{"compound": "an N vacancy near the interface of SiO2 on Si3N4 (model 2)", "system": "6.3 Å into the amorphous Si3N4 from interface 2, at a site bonded to 3 Si", "method": "hybrid DFT (HSE06)", "remark": "one site in one model; the glass itself may hold the carrier; its rebonding leaves an atom further out short of a bond; this method missed its lab check; includes rebonding", "vertical charge transition level above the VBM of amorphous Si3N4 (charge +3 → +2) [eV]": 2.89, "reorganisation energy released in charge state +2 after vertical charge transition from +3 [eV]": 2.20, "vertical charge transition level above the VBM of amorphous Si3N4 (charge +2 → +3) [eV]": -0.88, "reorganisation energy released in charge state +3 after vertical charge transition from +2 [eV]": 1.57, "ΔQ between the relaxed geometries of charge states +3 and +2 [amu^½ Å]": 4.2}